formula & space group & theory & bulk elastic modulus [GPa] \\
\hline
orthorhombic MgCN$_2$ & Pnnm, no. 58 & r²SCAN+rVV10 & 99 \\
Ba5(BO3)3Br & C2221 & r2SCAN & 65 \\